First-principles data

At the r2SCAN level, a (20-21)-oriented surface of PaNi5 [P6/mmm, hexagonal] shows a surface energy of 2.26 J/m^2.